Simulation summary

Compound; Space group; Case; Method; Remark; Result
4H-SiC; P63mc; substitutional Au impurity at the Si site, Si_h site, net magnetic moment 3 μB when the charge is 0 and 2 μB when it is -1; DD-r2SCAN; such barriers missed their lab check, and real ones can be far lower; "Marcus capture barrier (electron capture at charge 0) 2.11 eV; classical capture barrier from the configuration-coordinate curves (hole capture at charge -1) 2.23 eV; Marcus capture barrier (hole capture at charge -1) 1.97 eV"
β-Si3N4; P63/m; H–O complex (H_i–O_i), N↑ − N↓ equivalent to 1 μB at q = -2 and 0 μB at q = -3, higher-lying local minimum at q = -3; HSE06; "one charge is never the lowest (negative U); the pair isn't bound at some charges; from an extrapolated curve; such barriers missed their lab check, and real ones can be far lower"; "Marcus capture barrier (electron capture at charge -2) 0.38 eV; Marcus capture barrier (hole capture at charge -3) 2.10 eV"
c-Si; -; vacancy–H complex (V_Si–H_i), total spin moment of 0 μB in the +1 charge state and 1 μB in the 0 charge state; HSE06; such barriers missed their lab check, and real ones can be far lower; Marcus capture barrier (hole capture at charge 0) 0.00 eV
monoclinic HfO2; P21/c; Ir interstitial defect, N↑ − N↓ equivalent to 1 μB at q = 0 and 0 μB at q = -1, higher-lying local minimum at q = -1; HSE06; "one charge is never the lowest (negative U); such barriers missed their lab check, and real ones can be far lower"; Marcus capture barrier (electron capture at charge 0) 0.03 eV